DFT results

NbMo2O8 [P-3m1] | r²SCAN+rVV10 | ρ 4.091 g/cm^3 | ⟨dNN⟩ 1.787 Å | a-axis length 5.751 Å | cell parameter along the c axis 5.850 Å | mean Nb-site bond distance (CN = 6) 1.981 Å
Sr2NiTaO6 [Fm-3m], ferromagnetic (001) planes stacked antiferromagnetically | DFT (r2SCAN) | ρ 7.038 g/cm^3 | ⟨dNN⟩ 2.114 Å
HfAlNbN3 [P3m1] | DFT (r2SCAN) | ρ 9.087 g/cm^3 | ⟨dNN⟩ 2.118 Å | a-axis length 3.069 Å | cell parameter along the c axis 7.625 Å | mean Al-site bond distance (CN = 6) 2.094 Å
Pt3AgGa2 [P4/mmm] | DFT (r2SCAN) | ρ 15.13 g/cm^3 | ⟨dNN⟩ 2.659 Å | a-axis length 2.871 Å | cell parameter along the c axis 11.08 Å | mean Ga-site bond distance (CN = 12) 2.732 Å
CsKCuBrCl6 [P4/nmm] | hybrid DFT (HSE06) | ρ 2.799 g/cm^3 | ⟨dNN⟩ 2.543 Å | a-axis length 7.609 Å | cell parameter along the c axis 10.83 Å
Li2SiWO6 [R-3], R-3 configuration, 0% heteroatomic pairs | DFT (r2SCAN) | ρ 5.367 g/cm^3 | ⟨dNN⟩ 1.811 Å | a-axis length 4.912 Å
Mo2SSe3 [P3m1] | r²SCAN+D3(BJ) | ρ 6.452 g/cm^3 | ⟨dNN⟩ 2.486 Å | a-axis length 3.268 Å | cell parameter along the c axis 12.83 Å | mean Mo-site bond distance (CN = 6) 2.495 Å
ReSSe [Cm] | r²SCAN+D3(BJ) | ρ 8.582 g/cm^3 | ⟨dNN⟩ 2.421 Å | a-axis length 13.02 Å | unit-cell edge length b 3.080 Å | cell parameter along the c axis 5.824 Å | ∠(a, c) of the conventional cell 99.85 °
ordered Sn0.5625Si0.4375 [P3m1] | DFT (r2SCAN) | ρ 4.678 g/cm^3 | ⟨dNN⟩ 2.581 Å | a-axis length 4.275 Å | cell parameter along the c axis 28.38 Å | mean Sn-site bond distance (CN = 4) 2.694 Å
Sc2PdNi3Al2 [P3m1] | DFT (r2SCAN) | ρ 5.873 g/cm^3 | ⟨dNN⟩ 2.504 Å | a-axis length 4.105 Å | cell parameter along the c axis 8.263 Å | mean Sc-site bond distance (CN = 14) 2.916 Å
Hf3ScP4 [P3m1] | DFT (r2SCAN) | ρ 8.052 g/cm^3 | ⟨dNN⟩ 2.601 Å | a-axis length 3.670 Å | cell parameter along the c axis 12.45 Å | mean Sc-site bond distance (CN = 6) 2.654 Å
ordered Hf0.5Ti0.5O2 [Pm] | DFT (PBEsol) | ρ 7.901 g/cm^3 | ⟨dNN⟩ 2.000 Å | a-axis length 3.739 Å | unit-cell edge length b 3.268 Å | cell parameter along the c axis 4.995 Å | ∠(a, c) of the conventional cell 90.02 ° [experiment: Hf0.5Ti0.5O2 (Pbcn): density 7.21 g/cm³]